DFT results

- (001)-oriented tetragonal IrPd<sub>2</sub>NiGe<sub>2</sub> surface in P-4m2, 19.1 Å slab: GGA-PBE (remark: doubtful: it includes the strain energy of another functional's geometry) surface energy per unit area 1.16 J/m^2
- HfZrTi2O8 in I-4, neutral Ti vacancy (site 2 of 2), 24-atom cell: r²SCAN cell spin magnetic moment 4 μB, maximum local spin moment 0.713 μB
- (010)-oriented orthorhombic CoFe surface in Cmmm, 11.9 Å slab: GGA-PBEsol net spin moment 2.22 Bohr magnetons per atom
- xenotime-type lanthanum(III) phosphate: HSE computed bandgap 7.46 eV [observed: LaPO4 (P21/c): band gap = 8.7 eV]